## cubic Rh [Fm-3m, #225], freestanding (110) thin film (t = 1.21 nm), slab of 9 atomic layers, ordered O adlayer (9.8 atoms/nm²) on the top surface, 300 K, transport along [001]
PBEsol on rescaled r2SCAN geometries results
remark: not checked against measurements; functionals differ widely on its moments
width-normalized ballistic conductance at ΔEF = -0.2 eV: 17.8 G₀/nm
width-normalized ballistic conductance at ΔEF = -0.1 eV: 17.7 G₀/nm
width-normalized ballistic conductance at ΔEF = +0.1 eV: 19.7 G₀/nm
width-normalized ballistic conductance at ΔEF = +0.2 eV: 21.1 G₀/nm

## gaseous ICN⁺, doublet, cation of: cyanogen iodide
ωB97X-D3(BJ) results
zero-point energy: 0.201 eV

## a-InGaZnO4 cooled at a rate of 270 × 10¹² K/s, O atom (bonded to 1 Ga and 3 Zn at 1.87 to 2.12 Å), sample 3, generated by quenching, no defect introduced
r2SCAN results
remark: such values missed their lab check; a learned potential made the glass
¹⁷O QCC (C_Q): 2.03 MHz
asymmetry parameter η of the electric field gradient tensor: 0.60

## Ca-doped anatase TiO2 with 1 Ca substituting for Ti and 1 oxygen vacancy per 8 formula units, stress-free Cm structure, most stable atomic arrangement found
PBEsol results
remark: not checked against measurements; the anatase cell is probably only metastable
frequency of the lowest optical mode at Γ in the 23-atom cell without LO-TO splitting: 51 cm⁻¹
maximum optical phonon frequency at Γ (23-atom cell, LO–TO splitting neglected): 892 cm⁻¹